Simulation summary

Sr5Ir4As4Cl2F4 in #139 by r²SCAN+rVV10 → atomic volume 18.8 Å^3/atom
CaGe2As2 in #166 by r²SCAN+rVV10 → atomic volume 22.2 Å^3/atom
La2Mo2O9 in Cmc21 by r²SCAN+U → atomic volume 14.3 Å^3/atom
HfGa2Al in #123 by r2SCAN meta-GGA → atomic volume 16.7 Å^3/atom
CsLi4Mg2V3Si12O36 in #5 by r2SCAN meta-GGA → atomic volume 13.2 Å^3/atom
SrSn3Sb4 in #62 by r²SCAN+rVV10 → atomic volume 32.1 Å^3/atom
Ca2PbSnSi2O10 in #2 by B3LYP → atomic volume 13.0 Å^3/atom
SrSn3(PO4)4 in #4 by DFT (PBEsol) → atomic volume 13.1 Å^3/atom
CaNi3O7 in R-3 by r²SCAN+U+rVV10 → atomic volume 11.1 Å^3/atom
Mg4MnRh6P6 in #229 by DFT (PBEsol) → atomic volume 13.7 Å^3/atom
ordered Hg0.2Zn0.8S in #82 by r2SCAN meta-GGA → atomic volume 20.7 Å^3/atom
Ba3LaRu2Ta2O12 in #224 by r2SCAN meta-GGA → atomic volume 13.2 Å^3/atom